Simulation summary

HSE06@PBE predicts that Zn2AsBr (space group P2) has a computed E_g^dir of 1.216 eV.
rev-vdW-DF2 predicts that ordered SnSe0.75Te0.25 (space group Pm) has an E_form of -0.42 eV/atom.
PBE+D3(BJ) predicts that ordered W0.5Mo0.5S2 (space group R3m) (-2.4% biaxial strain in the (0001) plane) has a (0001) out-of-plane strain of 1.258 %.
r²SCAN gives PbSrPt2O6 (space group P-6m2) (remark: doubtful) an electron band mass of 0.75 m0.
PBEsol gives AgCuS (copper silver sulfide) (space group P4/nmm) (at 4 GPa) (remark: doubtful) a maximum distance from Ag to its first-shell neighbors of 2.786 angstrom.
PET-MAD-S 1.6+D3(BJ) (machine-learned potential) gives ordered MoS1.5Te0.5 (space group Imm2) (+0.8% uniaxial strain along [100]) a strain energy per atom of 0.665 meV per atom and a uniaxial stress σ (positive in tension) of 1.325 GPa.
PBE0 gives TaVO5 (space group Cmcm) (at 6 GPa) a computed E_g^dir of 3.262 eV.
r²SCAN+D3(BJ) gives ordered Mg0.5Zn0.5O (space group P-6m2) (-0.75% biaxial strain in the (10-10) plane) a harmonic mean of the directional hole effective masses of 1.014 m0, a strain energy per atom of 0.851 meV per atom and an average in-plane stress (tensile positive) of -1.393 GPa.